formula & case & theory & remark & result \\
\hline
dried amorphous SiO2, with strained, exposed Si and 1.4 free OH per nm² & C atom (bonded to 2 H, O and C) of intact adsorbed SiMe3(OEt), coverage 0.69 per nm² & r2SCAN ΔSCF on r2SCAN+rVV10 geometries & its lab check passed, but had no case like this; one small patch, and a learned potential made the glass; the surface is metastable, as it has a lower form & C 1s binding energy (referenced to the vacuum level of the adsorbate-free surface, calibrated to one measured line) 292.97 eV \\
hydroxylated α-Al$_{2}$O$_{3}$(1$\bar{1}$02) (4.1 terminal OH/nm², 4.1 bridging OH/nm²) & C atom (in C3H9Si; bonded to 3 H and Si; one of 3 alike) of the adsorbed product of the step O-H* + SiMe3(NMe2) → O-SiMe3* + HNMe2, coverage 0.82 per nm² & r2SCAN ΔSCF on r2SCAN+rVV10 geometries & its lab check passed, but had no case like this; the product may have lower forms & C 1s binding energy (referenced to the vacuum level of the adsorbate-free surface, calibrated to one measured line) 288.72 eV \\
hydroxylated m-HfO$_{2}$($\bar{1}$11) slab with 2.3 singly coordinated and 2.3 bridge-bonded OH groups per nm² of surface & C atom (in C6H16HfN2; bonded to 3 H and N; C-N 1.47 Å) of the adsorbed product of the step O-H* + O-Hf(NEtMe)3* → (O)2Hf(NEtMe)2* + HNEtMe (earlier: Hf(NEtMe)4 binds at O-H and loses NEtMe as HNEtMe), coverage 0.76 per nm² & PBEsol ΔSCF on r2SCAN+rVV10 geometries & its lab check passed, but had no case like this; the product may have lower forms & C 1s binding energy (referenced to the vacuum level of the adsorbate-free surface, calibrated to one measured line) 289.74 eV \\
4H-SiC(0001):OH (all top Si atoms singly terminated) & C atom (in C8H26N4Zr; bonded to 3 H and N; one of 8 alike) of reacted Zr(NMe2)4 (turned into C8H26N4Zr (with H2 from the slab, on O)), coverage 1.02 per nm² & r2SCAN ΔSCF on r2SCAN+rVV10 geometries & its lab check passed, but had no case like this; an idealized termination; other products may be lower & C 1s binding energy (referenced to the vacuum level of the adsorbate-free surface, calibrated to one measured line) 290.35 eV; E$_{B}$(C 1s) − E$_{B}$(substrate C 1s) 2.69 eV; initial-state contribution to the C 1s core-level shift relative to the substrate peak 0.88 eV; screening component of the substrate-referenced carbon 1s binding-energy shift 1.81 eV \\
pristine p(2×2)-reconstructed Si(100) with buckled dimers & C atom (in C8H24N4Ta; bonded to 3 H and N; one of 8 alike) of reacted Ta(NMe2)5 (split into C6H18N3Ta (on Si) and 2 × C2H6N (on Si)), coverage 0.85 per nm² & r2SCAN ΔSCF on r2SCAN+rVV10 geometries & its lab check passed, but had no case like this; other products may be lower & C 1s binding energy (referenced to the vacuum level of the adsorbate-free surface, calibrated to one measured line) 291.36 eV \\
clean (0001) surface of β-Si$_{3}$N$_{4}$ & C atom (bonded to 2 H, C and S) of intact adsorbed EtSH, coverage 0.67 per nm² & r2SCAN ΔSCF on r2SCAN+rVV10 geometries & its lab check passed, but had no case like this; the surface is metastable, as it has a lower form; at best metastable, as a reacted form is lower & C 1s binding energy (referenced to the vacuum level of the adsorbate-free surface, calibrated to one measured line) 291.42 eV \\
adsorbate-free CoSi$_{2}$(111) cut to expose an intact Si-Co-Si sandwich layer & C atom (bonded to 3 H and N; one of 8 alike) of intact adsorbed Sn(NMe2)4, coverage 0.91 per nm² & r2SCAN ΔSCF on r2SCAN+rVV10 geometries & its lab check passed, but had no case like this; partly dissociated, with a bond stretched by over 18%; at best metastable, as a reacted form is lower & C 1s core-electron binding energy (CEBE) from E$_{F}$ on a scale anchored to one measured line 285.34 eV \\
bare Co(0001) & C atom (bonded to H, O and C, and to Co of the surface) of intact adsorbed MeCHO, coverage 1.19 per nm² & RPBE ΔSCF on r2SCAN+rVV10 geometries & - & C 1s core-electron binding energy (CEBE) from E$_{F}$ on a scale anchored to one measured line 284.83 eV \\
clean Mo(110) surface & C atom (bonded to 2 H, O and C; one of 4 alike) of intact adsorbed Si(OEt)4, coverage 0.89 per nm² & RPBE ΔSCF on r2SCAN+rVV10 geometries & its lab check passed, but had no case like this; partly dissociated, with a bond stretched by over 18% & C 1s core-electron binding energy (CEBE) from E$_{F}$ on a scale anchored to one measured line 286.36 eV \\
pristine am-InGaZnO$_{4}$ surface & C atom (in C2H5; bonded to 3 H and C) of reacted InEt3 (split into C4H10In (on O) and C2H5 (on In)), coverage 0.86 per nm² & HSE06 ΔSCF on r2SCAN+rVV10 geometries & its lab check passed, but had no case like this; one small patch, and a learned potential made the glass; other products may be lower & C 1s binding energy (referenced to the vacuum level of the adsorbate-free surface, calibrated to one measured line) 290.95 eV \\
MgO(100) (clean surface) & C atom (bonded to 3 H and C; one of 2 alike) of intact adsorbed ZnEt2, coverage 0.71 per nm² & PBEsol ΔSCF on r2SCAN+rVV10 geometries & its lab check passed, but had no case like this & C 1s binding energy (referenced to the vacuum level of the adsorbate-free surface, calibrated to one measured line) 289.05 eV \\
clean Ru(0001) surface & C atom (bonded to H and 2 C, and to 2 Ru of the surface; one of 2 alike) of intact adsorbed Pt(MeCp)Me3, coverage 0.99 per nm² & RPBE ΔSCF on r2SCAN+rVV10 geometries & its lab check passed, but had no case like this; partly dissociated, with a bond stretched by over 18%; at best metastable, as a reacted form is lower & C 1s core-electron binding energy (CEBE) from E$_{F}$ on a scale anchored to one measured line 284.55 eV \\